Relaxed structures from a DFT study of an adlayer of NiCp on Ni/Si-terminated NiSi(010) (axes b < a < c)

They can include metastable forms and reference structures, such as a clean host or a free molecule. Learned potentials proposed many of the starting structures, and made any amorphous part.

A slab (C15H15Ni63Si60), relaxed in rev-vdW-DF2 with the first 48 atoms held:
153
Lattice="15.2252 0 0 -4.7476 11.3801 0 0 0 27.5" pbc="T T F"
Ni 6.304 1.151 6
Ni 13.917 1.151 6
Ni 0.941 2.584 6
Ni 8.554 2.584 6
Si 3.21 2.788 6
Si 10.822 2.788 6
Si -1.292 3.429 6
Si 6.32 3.429 6
Ni 2.184 4.944 6
Ni 9.797 4.944 6
Ni 4.434 6.378 6
Ni 12.046 6.378 6
Si -0.91 6.582 6
Si 6.702 6.582 6
Si 2.2 7.222 6
Si 9.813 7.222 6
Ni -1.936 8.738 6
Ni 5.677 8.738 6
Ni 0.314 10.171 6
Ni 7.926 10.171 6
Si 2.582 10.375 6
Si 10.195 10.375 6
Si -1.92 11.015 6
Si 5.693 11.015 6
Si 4.785 0.365 7.682
Si 12.397 0.365 7.682
Si 0.283 1.005 7.682
Si 7.895 1.005 7.682
Ni 2.552 1.209 7.682
Ni 10.164 1.209 7.682
Ni 4.801 2.643 7.682
Ni 12.414 2.643 7.682
Si 0.665 4.158 7.682
Si 8.277 4.158 7.682
Si 3.775 4.798 7.682
Si 11.388 4.798 7.682
Ni -1.569 5.003 7.682
Ni 6.044 5.003 7.682
Ni 0.681 6.436 7.682
Ni 8.294 6.436 7.682
Si 4.157 7.952 7.682
Si 11.77 7.952 7.682
Si -0.345 8.592 7.682
Si 7.268 8.592 7.682
Ni 1.924 8.796 7.682
Ni 9.537 8.796 7.682
Ni -3.439 10.229 7.682
Ni 4.174 10.229 7.682
Si 2.294 7.144 9.235
Si 2.515 10.446 9.242
Ni 6.25 1.181 9.348
Si 10.829 2.862 9.344
Ni 4.481 6.339 9.341
Si -1.003 6.593 9.284
Ni 0.257 10.202 9.334
Si 5.77 10.922 9.255
Ni 13.933 1.133 9.359
Ni 0.952 2.563 9.389
Ni 8.541 2.6 9.362
Si 3.237 2.765 9.409
Si -1.299 3.41 9.359
Si 6.298 3.443 9.371
Ni 2.227 4.886 9.396
Ni 9.772 4.958 9.394
Ni 11.976 6.381 9.401
Si 6.749 6.527 9.399
Si 9.75 7.232 9.397
Ni -1.999 8.746 9.364
Ni 5.707 8.658 9.4
Ni 7.958 10.121 9.396
Si 10.22 10.329 9.404
Si -1.959 11.039 9.39
Ni 1.931 8.796 10.725
Ni 10.154 1.171 10.792
Ni 0.704 6.442 10.771
Ni 4.154 10.225 10.803
Si 7.898 0.897 10.91
Si -0.307 8.557 10.894
Si 12.362 0.42 10.974
Ni 12.397 2.699 11.044
Si 0.663 4.185 11.015
Ni -1.535 5.022 10.996
Si 4.053 7.917 11.016
Si 4.798 0.357 11.09
Si 0.292 0.989 11.069
Ni 2.589 1.188 11.147
Ni 4.768 2.655 11.143
Si 8.34 4.131 11.111
Si 11.384 4.835 11.12
Ni 6.118 4.952 11.097
Si 11.767 7.949 11.127
Ni -3.445 10.233 11.126
Si 3.828 5.12 11.172
Ni 8.235 6.412 11.216
Si 7.228 8.556 11.156
Ni 9.512 8.729 11.157
Ni 8.551 2.343 12.494
Ni -1.815 8.684 12.509
Ni 5.45 8.871 12.508
Ni 0.475 9.961 12.505
Ni 7.808 10.228 12.534
Ni 6.409 0.898 12.565
Ni 13.828 1.162 12.562
Ni 0.916 2.581 12.563
Si 6.485 3.152 12.636
Ni 2.102 5.067 12.551
Si -0.646 6.702 12.646
Si 2.762 10.239 12.647
Si 10.045 10.468 12.642
Si 5.705 11.139 12.64
Si 10.749 2.386 12.711
Si -1.104 3.426 12.676
Ni 12.295 6.396 12.71
Si 6.367 6.671 12.711
Si 9.949 7.021 12.666
Si 1.814 7.505 12.658
Si -1.701 10.907 12.735
Si 3.123 2.863 12.831
Ni 9.774 4.705 12.77
Ni 3.98 6.805 13.022
Ni 4.739 4.392 13.186
Ni 12.109 4.033 13.276
Ni 2.355 1.18 14.08
C 6.343 6.391 14.644
C 11.688 6.868 14.617
C 10.184 6.984 14.585
C 9.715 5.56 14.746
C 5.045 7.163 14.841
C 5.932 4.962 14.895
C 12.054 5.496 14.897
H -2.922 7.711 14.939
C 10.827 4.721 15.005
H 8.693 5.296 15.01
H 5.031 8.233 15.049
C 4 6.263 15.109
H 6.644 4.194 15.198
C 4.545 4.906 15.168
H 7.196 6.759 15.232
H 9.722 7.758 15.215
H 12.994 5.222 15.377
H -3.916 10.454 15.435
H 10.75 3.734 15.459
H 3.011 6.529 15.479
H -0.168 1.576 15.564
C -3.347 11.365 15.606
C 0.875 1.296 15.685
H 4.039 4.079 15.662
C 2.83 0.067 15.778
H -1.227 10.607 15.792
C 1.964 2.198 15.914
C 3.172 1.436 15.997
H 1.873 3.277 16.014
H 4.174 1.816 16.18

A slab (C15H15Ni63Si60), relaxed in rev-vdW-DF2 with the first 48 atoms held:
153
Lattice="15.2252 0 0 -4.7476 11.3801 0 0 0 27.5" pbc="T T F"
Ni 6.304 1.151 6
Ni 13.917 1.151 6
Ni 0.941 2.584 6
Ni 8.554 2.584 6
Si 3.21 2.788 6
Si 10.822 2.788 6
Si -1.292 3.429 6
Si 6.32 3.429 6
Ni 2.184 4.944 6
Ni 9.797 4.944 6
Ni 4.434 6.378 6
Ni 12.046 6.378 6
Si -0.91 6.582 6
Si 6.702 6.582 6
Si 2.2 7.222 6
Si 9.813 7.222 6
Ni -1.936 8.738 6
Ni 5.677 8.738 6
Ni 0.314 10.171 6
Ni 7.926 10.171 6
Si 2.582 10.375 6
Si 10.195 10.375 6
Si -1.92 11.015 6
Si 5.693 11.015 6
Si 4.785 0.365 7.682
Si 12.397 0.365 7.682
Si 0.283 1.005 7.682
Si 7.895 1.005 7.682
Ni 2.552 1.209 7.682
Ni 10.164 1.209 7.682
Ni 4.801 2.643 7.682
Ni 12.414 2.643 7.682
Si 0.665 4.158 7.682
Si 8.277 4.158 7.682
Si 3.775 4.798 7.682
Si 11.388 4.798 7.682
Ni -1.569 5.003 7.682
Ni 6.044 5.003 7.682
Ni 0.681 6.436 7.682
Ni 8.294 6.436 7.682
Si 4.157 7.952 7.682
Si 11.77 7.952 7.682
Si -0.345 8.592 7.682
Si 7.268 8.592 7.682
Ni 1.924 8.796 7.682
Ni 9.537 8.796 7.682
Ni -3.439 10.229 7.682
Ni 4.174 10.229 7.682
Si 2.318 7.124 9.206
Si 2.501 10.465 9.217
Si 5.784 10.923 9.246
Ni 6.24 1.191 9.347
Si 10.826 2.864 9.342
Si -1.298 3.386 9.345
Si -1.022 6.611 9.262
Ni 0.249 10.215 9.347
Ni 13.941 1.117 9.387
Ni 0.97 2.558 9.366
Ni 8.532 2.601 9.361
Si 3.262 2.744 9.439
Si 6.273 3.448 9.387
Ni 2.25 4.867 9.411
Ni 9.765 4.955 9.399
Ni 4.484 6.323 9.352
Ni 11.964 6.382 9.392
Si 6.747 6.521 9.395
Si 9.741 7.233 9.399
Ni 5.705 8.653 9.384
Ni -2.005 8.762 9.374
Ni 7.961 10.114 9.411
Si 10.232 10.318 9.426
Si -1.97 11.062 9.417
Ni 0.707 6.443 10.704
Ni 1.946 8.793 10.663
Ni 4.151 10.229 10.745
Ni 10.152 1.175 10.784
Si 7.894 0.896 10.903
Ni -1.551 5.014 10.938
Si -0.285 8.526 10.867
Si 12.357 0.42 10.982
Si 0.355 0.987 11.043
Si 0.65 4.185 10.973
Si 4.05 7.919 11.003
Si 4.847 0.384 11.11
Ni 12.392 2.696 11.062
Si 8.32 4.129 11.107
Si 11.369 4.827 11.125
Ni 6.109 4.951 11.102
Si 11.766 7.919 11.128
Si 7.203 8.552 11.149
Ni 2.64 1.221 11.228
Ni 4.747 2.673 11.246
Si 3.807 5.156 11.229
Ni 8.227 6.417 11.216
Ni 9.505 8.706 11.188
Ni -3.437 10.195 11.155
Ni 13.889 1.163 12.517
Ni 8.536 2.336 12.497
Ni -1.759 8.564 12.504
Ni 5.403 8.912 12.507
Ni 0.549 9.901 12.479
Ni 7.761 10.222 12.528
Ni 6.447 0.879 12.601
Ni 0.869 2.641 12.566
Ni 2.001 5.127 12.557
Si -0.581 6.559 12.629
Si 1.811 7.563 12.632
Si 2.841 10.234 12.643
Si -1.605 10.765 12.615
Si 5.677 11.168 12.649
Si 10.724 2.386 12.712
Si 6.479 3.157 12.677
Si -1.161 3.472 12.658
Ni 12.324 6.357 12.696
Si 6.348 6.698 12.683
Si 9.962 6.99 12.672
Si 9.968 10.363 12.723
Ni 9.743 4.693 12.774
Si 3.047 2.952 12.976
Ni 3.962 6.841 13.038
Ni 4.779 4.471 13.222
Ni 1.193 0.29 13.261
Ni 12.058 4.024 13.316
C 6.4 6.522 14.619
C 11.739 6.832 14.612
C 10.235 6.963 14.582
C 9.75 5.544 14.756
C 5.093 7.274 14.824
C 2.752 2.243 14.876
C 6.026 5.097 14.915
C 12.087 5.462 14.929
H -2.867 7.673 14.932
C 1.483 1.449 14.964
C 10.855 4.7 15.046
H 8.728 5.301 15.036
H 5.062 8.349 15.008
C 4.072 6.359 15.136
C 3.82 1.281 15.185
H 4.886 1.515 15.164
H 0.532 1.913 15.226
H 6.756 4.336 15.19
C 4.652 5.018 15.215
H 7.272 6.926 15.152
H 9.787 7.74 15.22
C 1.827 0.103 15.255
C 3.284 0.032 15.361
H 13.027 5.186 15.406
H 2.714 3.176 15.45
H 10.765 3.722 15.517
H 3.084 6.613 15.517
H -0.901 10.501 15.565
H -3.593 10.732 15.669
H 4.193 4.195 15.758

A slab (C15H15Ni63Si60), relaxed in rev-vdW-DF2 with the first 48 atoms held:
153
Lattice="15.2252 0 0 -4.7476 11.3801 0 0 0 27.5" pbc="T T F"
Ni 6.304 1.151 6
Ni 13.917 1.151 6
Ni 0.941 2.584 6
Ni 8.554 2.584 6
Si 3.21 2.788 6
Si 10.822 2.788 6
Si -1.292 3.429 6
Si 6.32 3.429 6
Ni 2.184 4.944 6
Ni 9.797 4.944 6
Ni 4.434 6.378 6
Ni 12.046 6.378 6
Si -0.91 6.582 6
Si 6.702 6.582 6
Si 2.2 7.222 6
Si 9.813 7.222 6
Ni -1.936 8.738 6
Ni 5.677 8.738 6
Ni 0.314 10.171 6
Ni 7.926 10.171 6
Si 2.582 10.375 6
Si 10.195 10.375 6
Si -1.92 11.015 6
Si 5.693 11.015 6
Si 4.785 0.365 7.682
Si 12.397 0.365 7.682
Si 0.283 1.005 7.682
Si 7.895 1.005 7.682
Ni 2.552 1.209 7.682
Ni 10.164 1.209 7.682
Ni 4.801 2.643 7.682
Ni 12.414 2.643 7.682
Si 0.665 4.158 7.682
Si 8.277 4.158 7.682
Si 3.775 4.798 7.682
Si 11.388 4.798 7.682
Ni -1.569 5.003 7.682
Ni 6.044 5.003 7.682
Ni 0.681 6.436 7.682
Ni 8.294 6.436 7.682
Si 4.157 7.952 7.682
Si 11.77 7.952 7.682
Si -0.345 8.592 7.682
Si 7.268 8.592 7.682
Ni 1.924 8.796 7.682
Ni 9.537 8.796 7.682
Ni -3.439 10.229 7.682
Ni 4.174 10.229 7.682
Si 10.793 2.824 9.308
Si -1.254 3.372 9.308
Ni 4.46 6.349 9.344
Si -0.973 6.625 9.283
Si 2.259 7.152 9.265
Ni -1.982 8.751 9.346
Ni 0.275 10.194 9.328
Si 2.547 10.437 9.285
Si 5.739 10.951 9.296
Ni 13.933 1.106 9.377
Ni 6.27 1.167 9.371
Ni 0.975 2.56 9.356
Ni 8.527 2.593 9.377
Si 3.246 2.78 9.398
Si 6.292 3.437 9.375
Ni 2.213 4.896 9.405
Ni 9.77 4.956 9.375
Ni 12.001 6.389 9.369
Si 6.73 6.544 9.389
Si 9.765 7.234 9.403
Ni 5.688 8.679 9.402
Ni 7.937 10.131 9.387
Si 10.201 10.333 9.386
Si -1.935 11.033 9.367
Ni 1.903 8.798 10.766
Ni 10.183 1.191 10.872
Ni 12.404 2.637 10.943
Ni -1.539 4.99 10.888
Ni 0.661 6.444 10.857
Ni 4.164 10.236 10.905
Si 12.355 0.36 11.025
Si 7.929 0.933 10.979
Si 0.638 4.174 11.013
Si 11.431 4.747 10.991
Si 4.048 7.924 11.037
Si -0.345 8.57 10.955
Si 4.813 0.336 11.101
Si 0.331 1.017 11.052
Ni 2.598 1.181 11.124
Ni 4.769 2.635 11.13
Si 8.303 4.182 11.084
Ni 6.078 4.978 11.081
Si 11.772 7.953 11.092
Si 7.25 8.576 11.124
Ni 9.539 8.752 11.137
Ni -3.435 10.24 11.082
Si 3.797 5.126 11.181
Ni 8.254 6.449 11.17
Ni 13.865 1.201 12.492
Ni 8.625 2.47 12.499
Ni 12.129 6.257 12.53
Ni 5.505 8.808 12.51
Ni 6.402 0.922 12.587
Ni 0.803 2.626 12.593
Si 6.515 3.172 12.58
Ni 9.883 4.855 12.562
Ni 2.054 5.086 12.572
Si -0.823 6.577 12.648
Ni -1.871 8.622 12.57
Ni 0.443 9.974 12.564
Ni 7.84 10.162 12.607
Si 10.097 10.535 12.632
Si 10.901 2.789 12.69
Si 2.996 2.904 12.671
Si -1.33 3.506 12.667
Si 6.435 6.653 12.699
Si 1.862 7.491 12.667
Si 2.712 10.237 12.677
Si -1.728 10.856 12.687
Si 5.734 11.09 12.687
Si 9.966 7.114 12.756
Ni 4.03 6.744 13.012
Ni 4.693 4.288 13.172
Ni 9.581 8.924 14.051
Ni 10.089 1.336 14.171
C 6.403 6.249 14.608
C 5.97 4.828 14.846
C 5.124 7.043 14.835
H 5.126 8.114 15.045
H 6.683 4.057 15.14
C 4.067 6.158 15.106
C 4.589 4.793 15.155
H 7.283 6.569 15.177
H 3.082 6.437 15.477
H -3.775 10.554 15.531
H 7.586 1.776 15.626
H 11.76 7.864 15.553
C 10.659 9.816 15.645
H 4.074 3.971 15.652
C 10.824 8.406 15.663
H 3.93 10.699 15.683
C 9.219 0.257 15.786
C 8.642 1.557 15.764
C 9.523 7.817 15.849
C 9.259 10.101 15.816
H 8.823 11.097 15.822
C 9.695 2.507 15.915
H 9.589 3.589 15.91
H 9.33 6.75 15.939
C 10.636 0.402 15.974
C 8.564 8.868 15.962
H 6.602 10.967 16.044
C 10.93 1.792 16.057
H 7.495 8.747 16.119
H 11.913 2.238 16.19

A slab (C20H20Ni64Si60), relaxed in rev-vdW-DF2 with the first 48 atoms held:
164
Lattice="15.2252 0 0 -4.7476 11.3801 0 0 0 27.5" pbc="T T F"
Ni 6.304 1.151 6
Ni 13.917 1.151 6
Ni 0.941 2.584 6
Ni 8.554 2.584 6
Si 3.21 2.788 6
Si 10.822 2.788 6
Si -1.292 3.429 6
Si 6.32 3.429 6
Ni 2.184 4.944 6
Ni 9.797 4.944 6
Ni 4.434 6.378 6
Ni 12.046 6.378 6
Si -0.91 6.582 6
Si 6.702 6.582 6
Si 2.2 7.222 6
Si 9.813 7.222 6
Ni -1.936 8.738 6
Ni 5.677 8.738 6
Ni 0.314 10.171 6
Ni 7.926 10.171 6
Si 2.582 10.375 6
Si 10.195 10.375 6
Si -1.92 11.015 6
Si 5.693 11.015 6
Si 4.785 0.365 7.682
Si 12.397 0.365 7.682
Si 0.283 1.005 7.682
Si 7.895 1.005 7.682
Ni 2.552 1.209 7.682
Ni 10.164 1.209 7.682
Ni 4.801 2.643 7.682
Ni 12.414 2.643 7.682
Si 0.665 4.158 7.682
Si 8.277 4.158 7.682
Si 3.775 4.798 7.682
Si 11.388 4.798 7.682
Ni -1.569 5.003 7.682
Ni 6.044 5.003 7.682
Ni 0.681 6.436 7.682
Ni 8.294 6.436 7.682
Si 4.157 7.952 7.682
Si 11.77 7.952 7.682
Si -0.345 8.592 7.682
Si 7.268 8.592 7.682
Ni 1.924 8.796 7.682
Ni 9.537 8.796 7.682
Ni -3.439 10.229 7.682
Ni 4.174 10.229 7.682
Ni 13.927 1.147 9.349
Ni 6.252 1.173 9.337
Ni 8.548 2.594 9.348
Si 10.827 2.854 9.337
Ni 4.475 6.341 9.333
Si -0.989 6.585 9.297
Si 2.275 7.174 9.269
Si 2.501 10.409 9.252
Si 5.764 10.924 9.266
Ni 0.957 2.572 9.383
Si 3.247 2.788 9.405
Si -1.272 3.434 9.354
Si 6.304 3.432 9.363
Ni 2.226 4.902 9.396
Ni 9.78 4.953 9.395
Ni 11.985 6.385 9.405
Si 6.749 6.528 9.394
Si 9.757 7.228 9.393
Ni -1.998 8.739 9.363
Ni 5.704 8.657 9.393
Ni 7.951 10.129 9.408
Ni 0.257 10.195 9.351
Si 10.212 10.347 9.398
Si -1.966 11.023 9.381
Ni 10.152 1.16 10.816
Ni 0.706 6.444 10.821
Ni 4.139 10.2 10.803
Si 7.895 0.915 10.896
Si -0.314 8.564 10.908
Ni 1.934 8.782 10.851
Si 12.343 0.433 10.982
Ni 12.433 2.708 10.987
Si 0.683 4.176 11.031
Ni -1.509 5.034 11.034
Si 4.056 7.887 11.02
Si 4.778 0.375 11.087
Si 0.266 1.005 11.068
Ni 2.571 1.203 11.074
Si 8.365 4.109 11.123
Si 11.41 4.844 11.116
Ni 6.132 4.948 11.077
Si 11.758 7.966 11.123
Si 7.263 8.54 11.119
Ni 9.509 8.751 11.147
Ni -3.48 10.256 11.135
Ni 4.78 2.655 11.15
Si 3.849 5.099 11.157
Ni 8.261 6.396 11.201
Ni 5.523 8.779 12.434
Ni -1.842 8.731 12.498
Ni 0.405 10.025 12.506
Ni 7.694 10.255 12.543
Ni 6.392 0.959 12.571
Ni 13.792 1.181 12.577
Ni 8.578 2.31 12.557
Si 10.777 2.499 12.599
Ni 0.944 2.552 12.579
Si 6.529 3.2 12.606
Ni 2.156 4.994 12.557
Si 2.682 10.304 12.6
Si 9.964 10.482 12.637
Si -1.059 3.428 12.707
Ni 12.276 6.427 12.723
Si 6.404 6.635 12.706
Si -0.673 6.77 12.682
Si 9.938 7.053 12.667
Si 1.806 7.38 12.727
Si -1.762 10.965 12.736
Si 5.455 11.066 12.688
Ni 9.806 4.733 12.77
Si 3.152 2.789 12.864
Ni 3.995 6.777 13.03
Ni 4.742 4.359 13.182
Ni 12.162 4.063 13.273
Ni 8.48 0.19 14.141
Ni 2.348 1.18 14.171
C 6.347 6.344 14.639
C 11.659 6.9 14.628
C 10.154 7.014 14.587
C 9.688 5.587 14.741
C 5.057 7.132 14.829
C 5.915 4.918 14.889
C 12.028 5.527 14.897
C 10.801 4.748 14.988
H 8.666 5.319 14.997
H -2.953 7.741 14.956
H 5.057 8.206 15.013
C 4.002 6.248 15.11
H 6.614 4.149 15.219
C 4.525 4.882 15.16
H 7.193 6.702 15.243
H 9.686 7.783 15.219
H 10.731 3.754 15.428
H 12.961 5.251 15.389
H -3.746 10.316 15.423
H -0.241 1.328 15.538
H 3.019 6.527 15.487
H 6.193 1.238 15.645
H 8.448 2.749 15.59
H 4.001 4.063 15.65
C -3.276 11.274 15.638
C 0.817 1.148 15.711
C 8.401 1.672 15.73
C 7.212 0.878 15.769
C 2.875 0.107 15.888
C 9.519 0.807 15.911
H 10.566 1.1 15.921
H -1.105 10.716 15.914
C 1.801 2.145 16.003
H 2.176 10.05 16.046
C 2.85 10.9 15.976
C 3.069 1.497 16.137
H 1.609 3.211 16.107
C 4.276 10.854 16.064
H 4.881 9.971 16.253
H 4.015 1.97 16.39

A slab (C20H20Ni64Si60), relaxed in rev-vdW-DF2 with the first 48 atoms held:
164
Lattice="15.2252 0 0 -4.7476 11.3801 0 0 0 27.5" pbc="T T F"
Ni 6.304 1.151 6
Ni 13.917 1.151 6
Ni 0.941 2.584 6
Ni 8.554 2.584 6
Si 3.21 2.788 6
Si 10.822 2.788 6
Si -1.292 3.429 6
Si 6.32 3.429 6
Ni 2.184 4.944 6
Ni 9.797 4.944 6
Ni 4.434 6.378 6
Ni 12.046 6.378 6
Si -0.91 6.582 6
Si 6.702 6.582 6
Si 2.2 7.222 6
Si 9.813 7.222 6
Ni -1.936 8.738 6
Ni 5.677 8.738 6
Ni 0.314 10.171 6
Ni 7.926 10.171 6
Si 2.582 10.375 6
Si 10.195 10.375 6
Si -1.92 11.015 6
Si 5.693 11.015 6
Si 4.785 0.365 7.682
Si 12.397 0.365 7.682
Si 0.283 1.005 7.682
Si 7.895 1.005 7.682
Ni 2.552 1.209 7.682
Ni 10.164 1.209 7.682
Ni 4.801 2.643 7.682
Ni 12.414 2.643 7.682
Si 0.665 4.158 7.682
Si 8.277 4.158 7.682
Si 3.775 4.798 7.682
Si 11.388 4.798 7.682
Ni -1.569 5.003 7.682
Ni 6.044 5.003 7.682
Ni 0.681 6.436 7.682
Ni 8.294 6.436 7.682
Si 4.157 7.952 7.682
Si 11.77 7.952 7.682
Si -0.345 8.592 7.682
Si 7.268 8.592 7.682
Ni 1.924 8.796 7.682
Ni 9.537 8.796 7.682
Ni -3.439 10.229 7.682
Ni 4.174 10.229 7.682
Si 10.818 2.829 9.331
Si -1.28 3.377 9.324
Ni 4.458 6.356 9.341
Si -0.959 6.618 9.297
Si 2.244 7.153 9.277
Ni 0.286 10.187 9.316
Si 2.558 10.433 9.292
Si -1.925 11.013 9.349
Si 5.728 10.954 9.299
Ni 13.922 1.116 9.38
Ni 6.277 1.167 9.366
Ni 0.963 2.575 9.375
Ni 8.541 2.596 9.374
Si 3.24 2.796 9.389
Si 6.309 3.435 9.367
Ni 2.204 4.907 9.405
Ni 9.777 4.951 9.373
Ni 12.006 6.381 9.364
Si 6.73 6.546 9.385
Si 9.773 7.224 9.392
Ni -1.979 8.735 9.352
Ni 5.683 8.683 9.399
Ni 7.927 10.136 9.383
Si 10.191 10.326 9.375
Ni 1.895 8.797 10.774
Ni 10.178 1.202 10.871
Ni -1.554 5.003 10.893
Ni 0.644 6.451 10.929
Ni 4.165 10.237 10.932
Si 12.339 0.385 11.015
Si 7.928 0.937 10.978
Si 0.343 0.972 11.006
Ni 12.394 2.67 11.028
Si 0.64 4.195 11.027
Si 11.412 4.78 11.034
Si 4.053 7.925 11.046
Si -0.349 8.577 10.962
Si 4.802 0.34 11.073
Ni 2.605 1.178 11.071
Ni 4.783 2.64 11.103
Si 8.329 4.181 11.088
Ni 6.094 4.981 11.074
Si 11.755 7.922 11.098
Si 7.256 8.569 11.104
Ni 9.532 8.746 11.11
Ni -3.429 10.214 11.057
Si 3.819 5.099 11.155
Ni 8.265 6.444 11.161
Ni 13.889 1.186 12.455
Ni 8.615 2.465 12.508
Ni 0.849 2.567 12.513
Ni 5.538 8.8 12.504
Ni 6.379 0.936 12.566
Si 6.519 3.181 12.566
Ni 9.867 4.844 12.618
Ni 2.115 5.056 12.564
Ni 12.086 6.282 12.617
Ni -1.889 8.648 12.55
Ni 0.397 10.011 12.56
Si 2.658 10.237 12.646
Ni 7.842 10.173 12.568
Si 10.103 10.521 12.585
Si 3.026 2.865 12.654
Si -1.266 3.484 12.671
Si -0.851 6.61 12.704
Si 6.47 6.649 12.693
Si 1.926 7.471 12.662
Si -1.76 10.889 12.677
Si 5.734 11.092 12.688
Si 10.865 2.755 12.76
Si 9.937 7.128 12.778
Ni 4.078 6.729 13.013
Ni 4.695 4.275 13.166
Ni 9.544 8.967 14.045
Ni 10.004 1.276 14.22
Ni -1.513 5.098 14.189
C 6.451 6.215 14.595
C 6.001 4.796 14.825
C 5.183 7.022 14.836
H 5.196 8.094 15.045
H 6.707 4.021 15.121
C 4.621 4.777 15.147
C 4.116 6.149 15.108
H 7.345 6.513 15.159
H 3.55 10.647 15.44
H -4.268 11.127 15.382
H 7.398 1.798 15.473
H 3.137 6.44 15.485
H 13.732 2.633 15.619
H -3.326 8.613 15.57
C 10.36 10.233 15.55
C 8.891 0.15 15.666
C 8.417 1.488 15.688
H 4.104 3.96 15.65
H 0.735 4.157 15.671
C 10.858 8.906 15.675
C 8.934 10.193 15.723
H 8.274 11.053 15.653
C -1.468 3.712 15.762
C -0.282 4.518 15.803
C 9.736 8.041 15.917
C 10.285 0.166 16.001
C 9.514 2.338 16.02
H 11.585 4.26 15.971
C 12.626 4.568 15.963
C -0.687 5.868 15.998
C 8.553 8.849 15.968
H 9.471 3.422 16.103
C -2.117 5.894 16.104
H -0.028 6.731 16.056
H 9.787 6.966 16.076
H 6.173 10.67 16.089
C 10.669 1.518 16.229
H 7.543 8.495 16.159
H -2.725 6.777 16.271
H 11.655 1.865 16.526

A slab (C20H20Ni64Si60), relaxed in rev-vdW-DF2 with the first 48 atoms held:
164
Lattice="15.2252 0 0 -4.7476 11.3801 0 0 0 27.5" pbc="T T F"
Ni 6.304 1.151 6
Ni 13.917 1.151 6
Ni 0.941 2.584 6
Ni 8.554 2.584 6
Si 3.21 2.788 6
Si 10.822 2.788 6
Si -1.292 3.429 6
Si 6.32 3.429 6
Ni 2.184 4.944 6
Ni 9.797 4.944 6
Ni 4.434 6.378 6
Ni 12.046 6.378 6
Si -0.91 6.582 6
Si 6.702 6.582 6
Si 2.2 7.222 6
Si 9.813 7.222 6
Ni -1.936 8.738 6
Ni 5.677 8.738 6
Ni 0.314 10.171 6
Ni 7.926 10.171 6
Si 2.582 10.375 6
Si 10.195 10.375 6
Si -1.92 11.015 6
Si 5.693 11.015 6
Si 4.785 0.365 7.682
Si 12.397 0.365 7.682
Si 0.283 1.005 7.682
Si 7.895 1.005 7.682
Ni 2.552 1.209 7.682
Ni 10.164 1.209 7.682
Ni 4.801 2.643 7.682
Ni 12.414 2.643 7.682
Si 0.665 4.158 7.682
Si 8.277 4.158 7.682
Si 3.775 4.798 7.682
Si 11.388 4.798 7.682
Ni -1.569 5.003 7.682
Ni 6.044 5.003 7.682
Ni 0.681 6.436 7.682
Ni 8.294 6.436 7.682
Si 4.157 7.952 7.682
Si 11.77 7.952 7.682
Si -0.345 8.592 7.682
Si 7.268 8.592 7.682
Ni 1.924 8.796 7.682
Ni 9.537 8.796 7.682
Ni -3.439 10.229 7.682
Ni 4.174 10.229 7.682
Si 10.768 2.824 9.28
Si -1.224 3.396 9.302
Ni 4.477 6.34 9.335
Ni 12.001 6.385 9.348
Si -0.979 6.624 9.269
Si 2.277 7.159 9.263
Si 2.502 10.429 9.258
Si 5.754 10.967 9.303
Ni 13.936 1.119 9.352
Ni 6.26 1.175 9.366
Ni 0.965 2.556 9.403
Ni 8.526 2.595 9.375
Si 3.244 2.761 9.431
Si 6.291 3.436 9.375
Ni 2.227 4.888 9.416
Ni 9.762 4.946 9.361
Si 6.75 6.532 9.395
Si 9.771 7.214 9.373
Ni 5.705 8.671 9.391
Ni -1.994 8.757 9.359
Ni 7.944 10.132 9.383
Ni 0.248 10.209 9.367
Si 10.216 10.349 9.385
Si -1.979 11.052 9.415
Ni 12.41 2.66 10.841
Ni 0.689 6.444 10.816
Ni 1.919 8.785 10.812
Ni 4.146 10.206 10.806
Si 7.944 0.95 10.944
Ni 10.204 1.2 10.925
Ni -1.531 5.012 10.898
Si -0.334 8.55 10.927
Si 12.345 0.399 10.973
Si 0.625 4.177 11.041
Si 11.432 4.8 10.985
Si 4.046 7.895 11.02
Si 4.786 0.366 11.125
Si 0.269 1.021 11.109
Ni 6.123 4.954 11.081
Si 11.764 7.938 11.097
Si 7.28 8.538 11.098
Ni 9.524 8.746 11.086
Ni -3.48 10.236 11.135
Ni 2.545 1.204 11.199
Ni 4.767 2.645 11.175
Si 8.373 4.137 11.152
Si 3.833 5.11 11.174
Ni 8.292 6.416 11.176
Ni 5.537 8.766 12.418
Ni 13.768 1.179 12.528
Ni 2.084 5.056 12.547
Ni -1.868 8.648 12.531
Ni 0.417 9.982 12.521
Ni 7.691 10.235 12.55
Ni 6.422 0.966 12.581
Ni 8.69 2.387 12.597
Ni 0.709 2.661 12.649
Si 10.962 2.832 12.649
Si 6.557 3.196 12.602
Ni 9.935 4.873 12.641
Ni 12.181 6.277 12.606
Si -0.756 6.653 12.633
Si 2.684 10.294 12.586
Si 9.95 10.46 12.619
Si 13.72 3.494 12.684
Si 6.433 6.633 12.686
Si 10 7.123 12.72
Si 1.824 7.43 12.704
Si -1.761 10.879 12.73
Si 5.452 11.042 12.7
Si 3.003 2.891 12.812
Ni 4.019 6.762 13.02
Ni 4.727 4.328 13.173
Ni 2.263 1.179 14.035
Ni 8.48 0.185 14.124
Ni 12.067 4.149 14.156
C 6.423 6.294 14.606
C 5.149 7.097 14.824
C 5.978 4.877 14.86
H 5.159 8.173 14.998
C 4.084 6.227 15.108
H 6.678 4.104 15.173
C 4.593 4.855 15.154
H 7.312 6.623 15.164
H -0.31 1.519 15.432
H -2.304 6.689 15.373
H -3.986 10.424 15.369
H 8.456 2.729 15.539
H 3.105 6.517 15.486
C -3.449 11.353 15.547
H 6.199 1.227 15.648
C 0.736 1.271 15.592
H -0.728 4.504 15.613
C 12.585 5.681 15.6
C 8.408 1.655 15.698
H 4.071 4.043 15.656
C -1.809 4.526 15.735
C 2.717 0.094 15.766
C 7.218 0.864 15.761
C 1.794 2.205 15.845
H 10.369 5.933 15.83
H -1.323 10.649 15.817
C 9.526 0.783 15.87
H 10.574 1.069 15.858
H 1.678 3.283 15.936
C 11.239 5.283 15.862
C 3.016 1.473 15.979
C 4.277 10.834 16.04
C 2.852 10.887 15.972
C 12.578 3.416 16.081
H 2.175 10.039 16.052
H 3.995 1.884 16.207
C 11.237 3.894 16.165
H 4.881 9.949 16.222
H 12.91 2.4 16.282
H 10.365 3.305 16.429
